DFT results

## NbW (space group No. 11), using the TaNb cell parameters
optB86b-vdW results
average DOS within approximately ±0.2 eV of the Fermi level: 0.779 states/eV per atom
mean magnitude of the group velocity on the Fermi surface: 5.442 10⁵ m/s